At the LDA on r²SCAN+rVV10 geometries level, a free-standing (001) slab of monoclinic (P21/c) Hf₀.₅Zr₀.₅O₂ with 6 cation layers (Hf and Zr in alternate planes, 2×1 cell, bare, doped with 1 Mg for Hf and 1 O vacancy per 53 Å² cell, dopants in the middle layers) (remark: not checked against measurements) shows an energy of solution of Mg from B1 MgO, releasing monoclinic HfO₂ of 1.423 eV per Mg.